Simulation summary

Task: estimate the DFT (r2SCAN) result for Ni₂Bi₃ [P6₃/mmc] (remark: with spin-orbit coupling).
Answer: decomposition energy (negative if stable) 83 meV atom⁻¹

Q: What does DFT (r2SCAN) give for PtTi₃N₂ [P6₃/mmc]?
A: The magnetic moment per atom is 0.0 μ_B/atom.